HSE06 predicts that orthorhombic RhAcO3 (space group Pnma) has a theoretical minimum direct energy gap of 1.95 eV and a theoretical band gap including spin-orbit coupling of 1.91 eV.
r2SCAN predicts that rhombohedral TbCeSe3 (space group R3c) (remark: 4f levels left out) has a theoretical minimum direct energy gap of 1.06 eV.
HSE06 predicts that rhombohedral WMgSiN4 (space group R3) has a theoretical minimum direct energy gap of 3.99 eV and a theoretical band gap including spin-orbit coupling of 3.91 eV.
r2SCANh predicts that trigonal AlVO4 (aluminum orthovanadate) (space group P3_121) has a theoretical minimum direct energy gap of 4.99 eV, a ρ of 2.55 g/cm³ and a decomposition energy ΔEd (compound minus competing phases) of 30 meV/atom.
HSE06 gives BiSiS3 (space group R-3) a theoretical minimum direct energy gap of 1.72 eV.
HSE06 predicts that hexagonal Te2Se (space group P6_3mc) has a theoretical minimum direct energy gap of 0.70 eV.
HSE06 predicts that trigonal CaSr2O3 (space group P-3m1) has a theoretical minimum direct energy gap of 5.05 eV and a theoretical band gap including spin-orbit coupling of 4.85 eV.
HSE06 gives cubic Al5AgS8 (space group P4_332) a theoretical minimum direct energy gap of 2.21 eV, a theoretical band gap including spin-orbit coupling of 2.20 eV, a ρ of 3.22 g/cm³ and a decomposition energy ΔEd (compound minus competing phases) of 78 meV/atom. Experiment gives Ag0.5Al2.5S4 (alloy, spinel, Fd-3m) a density of 3.26 g/cm³ (X-ray density).